First-principles data

diamond cubic Si in Fd-3m, Co on Si's site, charge 0, spin 1/2, about C3v symmetry, nucleus: Si with 4 Si at 2.35 to 2.38 Å, 3.81 Å from the atom with the most spin, mean of 6 alike
functional: r²SCAN on HSE06 geometries
remark: not fully relaxed; may be spin-contaminated
spin density integrated over the atom's Voronoi cell: -0.010 electrons